DFT results

Formula; Case; Functional; Remark; Highest occupied electronic level measured from that of the polar Pca2_1 film, with energies lined up at the anions [eV]; CBM position referenced to the CBM of the polar Pca21 film, using anion alignment [eV]
monoclinic (P21/c) HfO2 with Sc on 12.5% of the cation sites and compensating vacancies on 3.12% of the O sites; clamped to the polar phase's (111) plane at +2% biaxial strain, in its own lowest orientation, one quasi-random Hf28Sc4O62 cell; HSE06 on r2SCAN+rVV10 geometries; not checked against measurements; -0.20; -0.22
Hf0.5Zr0.5O2 (polar orthorhombic Pca2₁) doped with Gd on 12.5% of the cation sublattice and charge-balanced by vacancies on 3.12% of O sites; epitaxially strained to the (111) plane of the polar phase at 0% biaxial strain, in its own lowest-energy orientation, single Hf14Zr14Gd4O62 SQS; HSE06 on r2SCAN+rVV10 geometries; "not checked against measurements; 4f levels left out"; 0.00; 0.00
Hf0.5Zr0.5O2 with the monoclinic P21/c crystal structure; epitaxially strained to the (011) plane of the polar phase at +1% biaxial strain, in its own lowest-energy orientation, single Hf16Zr16O64 SQS; HSE06 on r2SCAN+rVV10 geometries; not checked against measurements; -0.10; -0.26
monoclinic (P21/c) HfO2 with Gd on 6.25% of the cation sites and compensating vacancies on 1.56% of the O sites; clamped to the polar phase's (111) plane at -2% biaxial strain, in its own lowest orientation, one quasi-random Hf30Gd2O63 cell; HSE06 on r2SCAN+rVV10 geometries; "not checked against measurements; the monoclinic phase is strongly distorted; 4f levels left out"; 0.01; 0.77